Simulation summary

| Compound | Space group | Case | Method | Result |
|---|---|---|---|---|
| La3SnO | Pm-3m | +1.6% biaxial strain in the (001) plane | r2SCAN | average DOS within approximately ±0.2 eV of the Fermi level 0.980 states/eV per atom; E_strain 5.863 meV per atom; average in-plane normal stress (+ tensile, − compressive) 2.082 GPa |
| ZrS | P4/nmm | - | PBEsol | average DOS within approximately ±0.2 eV of the Fermi level 0.663 states/eV per atom; G_Hill 58.97 GPa; E_Hill 155.0 GPa; C11 215.7 GPa; C12 155.3 GPa; C13 75.85 GPa |
| Zr2AuGa | Pmmm | - | HSE06 | average DOS within approximately ±0.2 eV of the Fermi level 0.572 states/eV per atom; ⟨v_F⟩ 5.308 10⁵ m/s; G_Hill 56.15 GPa; E_Hill 146.9 GPa; Poisson's ratio (Hill) 0.308; speed of sound (longitudinal, polycrystalline) 4.554 km/s |
| Hf4AuGa | I422 | - | AM05 | average DOS within approximately ±0.2 eV of the Fermi level 1.153 states/eV per atom |
| NiAu2Zn | Fm-3m | - | mBEEF | average DOS within approximately ±0.2 eV of the Fermi level 0.450 states/eV per atom; ⟨v_F⟩ 7.761 10⁵ m/s |
| antiperovskite Sc3InN | Pm-3m | -2.4% uniaxial strain along [110] | PBEsol | average DOS within approximately ±0.2 eV of the Fermi level 0.451 states/eV per atom; E_strain 6.860 meV per atom; uniaxial stress (tension positive) -5.452 GPa |
| AgSF6 | Fm-3m | - | PBEsol | average DOS within approximately ±0.2 eV of the Fermi level 0.173 states/eV per atom; G_Hill 9.86 GPa; E_Hill 27.20 GPa; C11 79.04 GPa; C12 17.10 GPa; C44 3.40 GPa |
| SrHfAu2 | P4/mmm | - | HISS | average DOS within approximately ±0.2 eV of the Fermi level 0.536 states/eV per atom |
| Sc2InSb | R-3m | - | OFR2 | average DOS within approximately ±0.2 eV of the Fermi level 0.441 states/eV per atom; ⟨v_F⟩ 5.277 10⁵ m/s |
| CaAuB | P-6m2 | on the lattice of CaIrB | HISS | average DOS within approximately ±0.2 eV of the Fermi level 0.443 states/eV per atom |
| Cu5Al | F-43m | on the lattice of Cu5Sn | MS-B86bl | average DOS within approximately ±0.2 eV of the Fermi level 0.435 states/eV per atom |
| Nb4TiMo3 | P4/mmm | - | N12 | average DOS within approximately ±0.2 eV of the Fermi level 1.042 states/eV per atom |
| PdPtH6 | R-3 | - | HSE06 | average DOS within approximately ±0.2 eV of the Fermi level 0.107 states/eV per atom; G_Hill 18.61 GPa; E_Hill 45.43 GPa; C11 47.84 GPa; C12 8.04 GPa; C13 18.65 GPa |
| Sc2Mn2CoNi3 | Fmmm | - | r2SCAN | average DOS within approximately ±0.2 eV of the Fermi level 0.385 states/eV per atom; spin polarisation in the vicinity of the Fermi level -31.54 %; maximum site-projected spin moment 3.851 Bohr magnetons |
| Y4RuZn3 | P4/mmm | - | rev-vdW-DF2 | average DOS within approximately ±0.2 eV of the Fermi level 0.861 states/eV per atom |
| ordered Sn0.5Ge0.5 | P3m1 | - | PBEsol | average DOS within approximately ±0.2 eV of the Fermi level 0.153 states/eV per atom |
| Ti2N2Se | P-3m1 | on the lattice of Zr2N2Se | WC | average DOS within approximately ±0.2 eV of the Fermi level 0.259 states/eV per atom |
| ScZrRuFe | F-43m | - | LAK | average DOS within approximately ±0.2 eV of the Fermi level 0.465 states/eV per atom; ⟨v_F⟩ 5.903 10⁵ m/s |
| Cu2SnS3 | Imm2 | -2% biaxial strain in the (001) plane | PBEsol+D3(BJ) | average DOS within approximately ±0.2 eV of the Fermi level 0.057 states/eV per atom |
| RuRh4Ga5 | P4/mmm | on the lattice of RuRh4Al5 | HSEsol | average DOS within approximately ±0.2 eV of the Fermi level 0.176 states/eV per atom |
| 1T-TaS2 | P-3m1 | +3.6% uniaxial strain along [11-20] | r2SCAN | average DOS within approximately ±0.2 eV of the Fermi level 0.534 states/eV per atom; ⟨v_F⟩ 5.176 10⁵ m/s |
| Cu5InP | P4/mmm | - | LDA | average DOS within approximately ±0.2 eV of the Fermi level 0.282 states/eV per atom |
| Sc2Pd2AgAu | Amm2 | - | r2SCAN | average DOS within approximately ±0.2 eV of the Fermi level 0.564 states/eV per atom |
| CoAl3 | Cmcm | - | PBEsol | average DOS within approximately ±0.2 eV of the Fermi level 0.451 states/eV per atom; G_Hill 63.76 GPa; E_Hill 164.1 GPa; Poisson's ratio (Hill) 0.287; speed of sound (longitudinal, polycrystalline) 7.037 km/s; polycrystalline transverse sound velocity 3.846 km/s |